With HSE06, we obtain for a (010)-oriented surface of Y6AsSb5 (C2/m) (12.8 Å slab) a calculated VBM–CBM gap of 0.00 eV.

With MGGAC, we obtain for a (100)-oriented surface of KInTe2 (I4/mcm) (8.6 Å slab) an electron affinity of 3.58 eV.

With PBEsol, we obtain for CoPdZn6 (P4/mmm) an electronic DOS in a window of about ±0.4 eV centered on the Fermi energy of 0.512 states/eV per atom.

Calculations on the point defect Zr_Bi (q = 0) in Sc2Zr2BiAs (I4mm) (30 atoms/cell) with vdW-DF3-opt2 yield an electronic DOS in a window of about ±0.4 eV centered on the Fermi energy of 0.906 states/eV per atom.

With optB86b-vdW, we obtain for Y2Pd5Ag (I4/mmm) an electronic DOS in a window of about ±0.4 eV centered on the Fermi energy of 0.181 states/eV per atom.

Calculations on a (110)-oriented surface of CrPt5 (P4/mmm) (7.7 Å slab) with PBEsol (remark: doubtful: the cells may be in different spin or electronic states, so their differences needn't come from the stated change) yield a net spin moment of 0.04 Bohr magnetons per atom.

With r2SCAN+D3(BJ), we obtain for Ca4Ag2AuBi (R-3m) (remark: doubtful: it includes the strain energy of another functional's geometry) a heat of formation of -0.61 eV per atom.

Calculations on a neutral Bi vacancy (6-fold site) in MnBi2S4 (C2/m) (28-atom cell) with r²SCAN (remark: not the ground state) yield a mean radial displacement of the defect's first coordination shell (positive outward) of 0.094 Å and a max. displacement of host atoms of 0.330 Å.

With HSE06, we obtain for La2PtPd2 (Immm) (remark: doubtful: it includes the strain energy of another functional's geometry) a heat of formation of -1.06 eV per atom.

Calculations on the point defect S_As (next to 1 Al and 3 Ga) in Ga2Al2AsSb3 (Pm) (substitution level 1/4) with HSE06 (remark: doubtful: it includes the strain energy of another functional's geometry) yield a substitution energy E_sub of 0.61 eV.

Calculations on the (001) surface of ZrNiSi (P4/nmm) (12.7 Å film) with TM yield an electronic DOS in a window of about ±0.2 eV centered on the Fermi energy of 0.564 states/eV per atom.

Calculations on LiYS2 (I41/amd) with PET-OMAD-S (machine-learned potential) yield a stiffness matrix element C44 of 29.14 GPa, a Poisson's ratio (Voigt–Reuss–Hill average) of 0.241, a longitudinal sound velocity vl (polycrystalline) of 5.619 km s⁻¹, a S-wave velocity of the polycrystalline material of 3.280 km s⁻¹ and a θD from elastic constants of 400.1 K.